Simulation summary

Q: What does HISS give for the Ti$_{\mathrm{Zr}}$ defect in m-zirconium(IV) oxide (net magnetization 1 μB (q = +1), 0 μB (q = 0)) (remark: the same atoms are lower as another defect; from an extrapolated curve; such values missed their lab check)?
A: The reorganization energy in charge state +1, from the optimized geometry of charge state 0 is 1.46 eV and the Huang–Rhys factor on the q = +1 potential energy surface, starting from the q = 0 structure is 35.